Formula; Symmetry; System; Functional; Remark; Surface energy [J/m²]
NbO12P3Sn; R3c; (01-12) surface; r2SCAN; may be polar; 1.02
WO3; P4/nmm; (101) surface; r2SCAN; -; 0.46